First-principles data

At the PBE+D3(BJ) level, InGaO3 (R-3) (biaxial ε_∥ = +0.8%, (0001) plane) shows a mean electron mass of 0.17 electron masses.
At the rigid-ion Morse (force field) level, BaSrTi2O6 (Pmm2) (biaxial ε_∥ = +1%, (100) plane) (remark: doubtful) shows an energy relative to the unstrained cell of 1.662 meV/atom and a mean in-plane stress, positive in tension of 2.131 GPa.
At the DFT (LDA) level, Nd2GaScO6 (P4/mmm) (at 10 GPa) shows a density of states at the Fermi level of 2.310 states/eV per atom, a spin polarisation near the Fermi level of 100 % and a largest spin moment on one atom of 2.884 μB.
According to DFT-PBEsol, Cd5S2Se2Te (I-4m2) (external pressure of 2 GPa) has a lattice constant a of 4.257 Å, a lattice constant c of 29.80 Å, a density of 5.607 g/cm³, a mean distance to the nearest neighbour of 2.570 Å, a shortest distance from S to its first shell of neighbours of 2.522 Å and a longest distance from S to its first shell of neighbours of 2.525 Å.